Calculated properties

r2SCAN+rVV10 gives BeSc6Br10 (P-1) a V/N of 26 A^3/atom.

r2SCAN meta-GGA gives hexagonal Mg$_{14}$CoSb (P-6m2) a density of states at the Fermi energy of 0.40 per eV per atom.

HSE06 hybrid DFT gives CsCeMnSe3 (Cmcm) a calculated energy band gap of 3.0 eV.

r2SCAN meta-GGA gives cubic MgTiNiCu (F-43m) an average atomic basin volume of magnesium from Bader analysis of 5.2 Å^3, an average atomic basin volume of titanium from Bader analysis of 10.9 Å^3, an average atomic basin volume of nickel from Bader analysis of 20.2 Å^3 and an average atomic basin volume of copper from Bader analysis of 19.1 Å^3.

HSE06 hybrid DFT predicts that monoclinic RbLiF$_{3}$ (P2$_{1}$/c) has a calculated energy band gap of 2.7 eV.

r2SCAN meta-GGA gives rhombohedral Ba$_{4}$FeOs$_{2}$O$_{12}$ (R-3m) a modulus of rigidity of 57.3 GPa, an elastic modulus (E) of 148 GPa, a negative ratio of transverse to axial strain of 0.29, a mass per unit volume of 7.57 g cm⁻³, a bulk modulus under hydrostatic loading of 115 GPa and a universal elastic anisotropy (A$_{U}$) of 0.39.

r2SCAN meta-GGA gives Lu3TaO7 (Pnma) an electron band mass of 2.90 m_0.

r2SCAN+rVV10 gives TbUSe4 (C2/m, #12) an electron band mass of 7.50 m_0.

r2SCAN+U predicts that tetragonal Mg$_{30}$NiVO$_{32}$ (P4/mmm) has an E$_{hull}$ of 16 meV per atom and a mass per unit volume of 3.76 g cm⁻³.

r2SCAN meta-GGA gives tetragonal InSn$_{3}$ (I4/mmm) an unscreened free-carrier plasma energy ħω_p of 10.17 eV, an unscreened plasma energy (minimum over polarisation directions) of 10.05 eV, a lowest volume plasmon energy E$_{p}$ of 12.72 eV, a localised surface plasmon Q factor (−ε$_{1}$/ε$_{2}$) for 633 nm light of 1.0, a solar absorptivity of the opaque material of 13 % and a T$_{lum}$ (film thickness 10 nm) of 9 %.

r2SCAN shifted to the HSE06 gap predicts that NaLiPdF5 (C2/c) has a n(0) of 1.68, an optical dielectric constant of 2.83, a refractive index at 589 nm of 1.79, a double refraction at long wavelengths of 0.323, a birefringence at 589 nm of 0.539 and a photon energy at which the direct absorption coefficient reaches 1 μm⁻¹ of 2.88 eV.

r2SCAN meta-GGA gives orthorhombic Rh$_{3}$Bi$_{2}$As (Cmc2$_{1}$) a reflectivity at 450 nm of 53 %, a reflectivity at 550 nm of 53 %, a reflectivity at 633 nm of 53 % and a reflectivity at 650 nm of 54 %.

r2SCAN meta-GGA predicts that auerbakhite (Tl$_{2}$MnAs$_{2}$S$_{5}$) has a 6s orbital population per Tl atom (occupied states) of 1.9, a centre of gravity of the occupied Tl 6s states with respect to the top of the valence band of -4.69 eV, a 6p orbital population per Tl atom (occupied states) of 1.0, a 3d orbital population per Mn atom (occupied states) of 5.3, a centre of gravity of the occupied Mn 3d states with respect to the top of the valence band of -2.66 eV and a 4s orbital population per As atom (occupied states) of 1.7.

r2SCAN meta-GGA gives rhombohedral K$_{4}$Ru(NO$_{2}$)$_{6}$ (R-3) a bulk elastic modulus of 20 GPa.

r2SCAN meta-GGA gives tetragonal CuSiP$_{2}$ (I-42d) a real part of the dielectric function at 633 nm of -0.40 and an imaginary part of the relative permittivity at 633 nm of 2.9.

r2SCAN meta-GGA predicts that Ni2Rh (Immm) has a Ni-3d N(E$_{F}$) per eV per Ni atom of 0.71 and a Rh-4d N(E$_{F}$) per eV per Rh atom of 0.63.

r2SCAN+rVV10 predicts that rhombohedral K$_{4}$CaCl$_{6}$ (R-3c) has a 3p orbital population per K atom (occupied states) of 6.0, a centre of gravity of the occupied K 3p states with respect to the top of the valence band of -11.11 eV, a 3p orbital population per Cl atom (occupied states) of 5.8 and a centre of gravity of the occupied Cl 3p states with respect to the top of the valence band of -0.78 eV.

r2SCAN+rVV10 predicts that tetragonal Ba$_{2}$PtUS$_{6}$ (I4/m) has a nearest-neighbour bond length d(Pt–S) of 2.32 Å, a nearest-neighbour bond length d(U–S) of 2.53 Å and a nearest-neighbour bond length d(Ba–S) of 3.30 Å.

r2SCAN meta-GGA predicts that orthorhombic NbVNiRh (Pmmm) has a mean Bader charge on niobium atoms of 0.95 e, a mean Bader charge on vanadium atoms of 0.89 e, a mean Bader charge on nickel atoms of -0.66 e and a mean Bader charge on rhodium atoms of -1.18 e.

r2SCAN meta-GGA predicts that monoclinic LaNb$_{3}$O$_{9}$ (C2) has a 2p orbital population per O atom (occupied states) of 4.8 and a centre of gravity of the occupied O 2p states with respect to the top of the valence band of -2.34 eV.

r2SCAN+U+rVV10 predicts that monoclinic MoI$_{3}$ (P2$_{1}$/m) has a calculated minimum direct band gap of 0.97 eV and a bandgap calculated with spin–orbit coupling (SOC) of 0.87 eV.

r2SCAN meta-GGA predicts that tetragonal Zn$_{5}$Al$_{2}$ (P4/mbm) has a modulus of rigidity of 21.2 GPa, an elastic modulus (E) of 58.1 GPa, a negative ratio of transverse to axial strain of 0.37, a mass per unit volume of 5.70 g cm⁻³, a bulk modulus under hydrostatic loading of 70.8 GPa and a universal elastic anisotropy (A$_{U}$) of 0.99.

r2SCAN+SOC predicts that monoclinic SrCrN$_{3}$ (P2$_{1}$/m) has a magnetic anisotropy energy density of 0.037 MJ/m³, a magnetocrystalline anisotropy energy of 0.016 meV per magnetic atom and a magnetic polarization J (spin only) of 0.17 T.

r2SCAN meta-GGA predicts that monoclinic CaCu$_{3}$Si$_{2}$ (C2/m) has an E$_{form}$ of -0.3 eV/atom.